* Si32C16O48H32 supercell representing OSG (SiCOH) with one CH2 bridge per three oxygen bridges, one HF molecule, passing through a ring of 9 Si, 1 C and 8 O at one periodic cell's bottleneck, centred 2.17 Å from the nearest atom of the undisturbed structure, closest contact 1.57 Å between H of the gas and O of the glass: r2SCAN+rVV10 (remark: the glass is a bond-switching model) diffusion jump length λ 4.1 Å, greatest start-to-end displacement of an atom of the glass matrix in the activated hop 0.1 Å, barrier height of that single hop above the higher of its two minima, at coarser numerical settings 0.47 eV, barrier height of that single hop above the lower of its two minima, at coarser numerical settings 0.47 eV
* isolated system of one neutral germanium atom and one neutral arsenic atom, collision treated classically, repulsive wall only, lowest state found, as a function of relative translational energy: scalar-relativistic MP2 (remark: not checked against measurements) MTCS at 100 eV 3.78 Å², MTCS at 300 eV 2.38 Å²
* InGaZnO4 [#10], (O_i–Al_Ga) defect complex, Ga and Zn ordered in rows, charge 0, Cs symmetry, local vibrational mode: the 2nd highest of 2, shared by the defect's O and Al: r2SCAN (remark: its lab check passed, but had no case like this; may lie within the host's longitudinal optical band) mode frequency (harmonic) 705 cm^-1
* wurtzite GaN containing 50 at.% erbium relative to total cations, 0 GPa, Ga24Er24N48 quasirandom supercell, single configuration: HSE06 (remark: not checked against measurements) kt² 20.0 %
* gas-phase dissociative electron attachment e⁻ + ZnEtBr → ZnEt + Br⁻: ωB97M-V//ωB97X-D3(BJ) (remark: not checked against measurements) thermochemical threshold at 0 K 0.80 eV
* Al3V [#139], paired Al and V vacancies, D0_22 structure: PBEsol (remark: the same calculation in r2SCAN missed its lab check on diffusion in compounds; a lower path may exist; uses lower magnetic states in which it wasn't relaxed) in-plane migration energy Em (⊥ c) 2.09 eV, sum of defect formation energy and basal-plane migration barrier, stoichiometric crystal at 300 °C 4.96 eV, activation energy for migration along [001] 2.77 eV, c-axis diffusion activation energy Q, E_f + Em, stoichiometric composition at 300 °C 5.64 eV, migration barrier along the c axis relative to the lowest metastable state on the path 2.69 eV
* InAs (F-43m) at 6.25% Mg occupancy of the In site (1.1×10²¹ Mg atoms per cm³), ordered neutral dopants, r2SCAN+rVV10 lattice parameters of the pristine host, spin-orbit coupling neglected: HSE06 on r2SCAN geometries (remark: not checked against measurements) εv − εF 0.282 eV, EC − EF 0.785 eV
* N dangling bond bonded to two Si and one Al, close to the interface of Si3N4 on polar Al0.25Ga0.75N faces, 1.2 Å into the amorphous Si3N4 from interface 1, the metal face, (0001), of Al0.25Ga0.75N against Si3N4, total charge 0, reaction: N-H + H′2 → N-H′ + HH′: HISS (remark: one path at one site in one model; an end point may not be fully relaxed; more than one step, with one saddle converged; not checked against measurements) forward reaction barrier 1.32 eV
* F/Si(100)-(2×1) (1 ML, one F per dimer atom), surface Si atom (bonded to F and 2 Si, and to O of the adsorbate; 1.4 Å below the adsorbate-free surface's top heavy atom; Si-F 1.61 Å, Si-Si 2.35 Å, Si-adsorbate O 1.65 Å) beside reacted H2O2 (split into 2 × OH (on Si)), 0.85 nm⁻² coverage: r2SCAN ΔSCF on r2SCAN+rVV10 geometries (remark: other products may be lower) Si 2p3/2 XPS peak position on a binding-energy scale zeroed at the adsorbate-free surface's vacuum level and calibrated with one measured line 107.72 eV, Si 2p3/2 core-level shift with respect to the substrate line 2.18 eV, Si 2p3/2 initial-state shift vs. the substrate line 1.32 eV, Si 2p3/2 XPS shift due to final-state effects, measured from the substrate's own peak 0.86 eV
* ZrCl4 + H2O2 → Zr(OOH)Cl3 + HCl (gas-phase protonolysis): ωB97X-D3(BJ) d(Zr-Cl) for the reacting bond of reactant 1 2.31 Å, Mayer bond order (MBO) of the reactive Zr–Cl bond in the first reactant 1.12, Zr Hirshfeld charge (first reactant) 0.63 e, R_H–O (reacting bond in reactant 2) 0.97 Å, Mayer bond order of the reacting H-O bond in the second reactant 0.98
* intermediate in the aqueous cleavage of the Si-C bond of SiF-CH2 at a corner of the cage Si4(CH2)6, whose other corners bear H (a cluster model of SiC) by HF2⁻, 3 further explicit waters, etchant at 1 mol/L, associative path; at this point: adduct: ωB97M-V/SMD//B3LYP-D4 Si-C Wiberg bond order (bond to the leaving group) 0.69, q_IAO(central Si) 1.61 e, q_IAO(leaving C) -1.10 e
* Al_i in amorphous Zn2SiO4, Fermi level at the middle of the band gap: DD-PBE0 on r2SCAN geometries (remark: not checked against measurements; a learned potential made the glass) charge state with the lowest formation energy 3 e
* Ga vacancy near the interface of Al2O3 on GaN(0001), 3.4 Å into the GaN from interface 1, the Ga face, (0001), of GaN against Al2O3, at a site bonded to 4 N, Fermi level at the VBM of GaN, against α-Ga: HSE06 (remark: one site in one model; the defect moves or rebonds away from this site; includes a wider rearrangement of the stack; not converged with the cell's size; a hybrid's energy for a metal is a doubtful reference; not checked against measurements) E^f (q = +4) 1.59 eV, E^f (q = +3) 1.97 eV, E^f (q = +2) 3.33 eV
* GaN(10-10) surface with every top-layer Ga capped by one NH2 and every top-layer N capped by one H, reaction N-GaMe2* + H → N-GaMe(CH2)* + H2 (hydrogen abstraction by a radical; following N-H* + GaMe3 → N-GaMe2* + CH4; the grafted Ga is bonded to one N and one NH2 of the surface), 0.99 nm² simulation cell: ωB97M-V//r2SCAN+rVV10 (remark: not checked against measurements) activation barrier from the adsorbed state 0.36 eV, ETS − E(separated reactants) 0.38 eV, Ea,rev (from adsorbed products) 0.54 eV, overall reaction barrier, maximum energy rise from any state to a subsequent state, including product desorption 0.38 eV
* self-trapped holes (a peroxide at charge +2) in amorphous In-Ga-Zn oxide (In:Ga:Zn = 3:1:2), on atoms within a few Å of an O site at the top of the valence band, originally bonded to Zn at 1.96 Å, In at 2.05 Å, In at 2.07 Å: HISS (remark: a learned potential made the glass; not checked against measurements, and a related check on crystals missed; one site in one model) (+2/0) charge transition level below the CBM 1.86 eV, (+2/0) charge transition level above the VBM 1.19 eV
* amorphous Al2O3 with 7.2 OH/nm², reaction [C6H4N3]* + Mo(CO)6 → [C6H4N3]Mo(CO)5* + CO at a full inhibitor layer of benzotriazole (bound by benzotriazole + OH* → C6H4N3* + H2O; 3.6 per nm²), less one molecule per cell,, 1.11 nm² periodic slab model: r2SCAN+rVV10 (remark: not checked against measurements; one patch of a glass that a learned potential made; the slab has a lower form) final-state energy with products adsorbed, relative to reactants at infinite separation -0.18 eV, E(separated products) − E(separated reactants) 0.00 eV